Computed values

| Crystal | Space group | System | Functional | Remark | Result |
|---|---|---|---|---|---|
| NbAsI | Cm | - | r²SCAN | - | density of states within about 0.4 eV of the Fermi level 0.518 states/eV per atom |
| B2 ZrRu | Pm-3m | neutral Ru vacancy, 32-atom cell | r²SCAN | - | density of states within about 0.4 eV of the Fermi level 0.356 states/eV per atom |
| rutile-type chromium dioxide | - | iron incorporated on the chromium sublattice, 12.5% Fe | RPBE | - | density of states within about 0.4 eV of the Fermi level 0.411 states/eV per atom; spin polarisation near the Fermi level 43.92 %; net spin moment of the cell 16.08 μB; largest spin moment on one atom 2.086 μB |
| HfGeZrTiO8 | P2 | - | MACE-MPA-0 (machine-learned potential) | - | volume 12.9 Å³ per atom |
| Co2TiSnO6 | R3 | - | GGA-PBEsol | - | volume 10.6 Å³ per atom |
| TaVO5(010) | P2_1/m | 7.5 Å film | r²SCANh | - | calculated band gap 2.85 eV |
| Ta2NbN3 | P-6 | neutral tantalum vacancy (6-fold site), 36-atom cell, from the pure elements | PET-OMat-S (machine-learned potential) | - | formation energy 3.30 eV |
| ZrS2 | - | sheet | PBE0@PBE | - | calculated widest gap near the Fermi level 2.756 eV; calculated gap between filled and empty levels 2.756 eV |
| K2MgNiF6 | P4/mmm | - | DFT-LDA | - | net magnetic moment 0.20 μB per atom |
| FeTeS | Pmn2_1 | - | HSE | - | calculated band gap 1.03 eV |
| ZrCuSiAs | P4/nmm | hafnium incorporated on the zirconium sublattice, 1 in 8 | GGA-PBEsol | - | substitution energy 0.33 eV |
| antimony phosphate | P2_1/m | - | PBE+D3(BJ) | - | formation energy -1.95 eV per atom |
| MgCdSSe | R3m | phosphorus incorporated on the sulfur sublattice, 1 in 7 | vdW-DF-C09 | doubtful: it includes the strain energy of another functional's geometry | substitution energy 2.96 eV |
| VCl3 | R-3 | sheet, 2 layers | r²SCAN | - | largest spin moment on one atom 1.863 μB |
| Hf2Sn2TeS3Se4 | - | sheet | GGA-PBE | - | ionization potential 5.85 eV |
| PdNi2 | I4/mmm | (101) surface, 7.7 Å film | DFT-LDA | - | work function 4.78 eV |
| indium monotelluride | - | 2D slab | MS2 | - | electron affinity 3.85 eV |
| TaWSSe3 | P3m1 | neutral selenium vacancy (site 2 of 3), 24-atom cell | r²SCAN+D3(BJ) | - | density of states within about 0.4 eV of the Fermi level 0.396 states/eV per atom |
| NiBNBi | P4/nmm | 2D slab, 2 layers | PBE+D3(BJ) | - | calculated band gap 0.00 eV |
| D022 titanium trialuminide(100) | - | 11.5 Å film | GGA-PBE | - | work function 4.34 eV |
| TlBiSe2 | R-3m | Pb substituting for Bi, 1 in 7 | vdW-DF-cx | - | calculated gap between filled and empty levels 0.000 eV |
| Ta3Ge5Si | C2 | - | GGA-PBEsol | - | lattice constant a 4.917 Å; lattice constant b 8.510 Å; lattice constant c 6.710 Å; density 11.05 g/cm³; mean distance to the nearest neighbour 2.627 Å; β of the conventional cell 90.08 ° |
| TiNbCu2 | P2/m | - | GGA-PBEsol | - | formation energy 0.00 eV per atom |
| ZrTaC2 | P4/mmm | (110) surface, 6.9 Å film | PET-OMat-S (machine-learned potential) | - | surface energy 1.40 J/m² |